First-principles data

r2SCAN+rVV10 with HSE06 band edges gives BiClTe on MoS2 (remark: this method failed a lab check: barrier for holes) a valence band offset (MoS2 relative to BiClTe) of -0.245 eV.

r2SCAN+rVV10 with HSE06 band edges predicts that 1L-WTeSe/1L-W0.5Mo0.5S2 has a conduction band offset (WTeSe relative to W0.5Mo0.5S2) of 0.107 eV.